First-principles data

We ran PET-MAD-S 1.6 (machine-learned potential) on YNaPb2S4 (P2/m) and found that its K0 is 56 GPa. When Nb₆Pt₇ (R-3m) is calculated with DFT-PBEsol, the K0 is 254 GPa.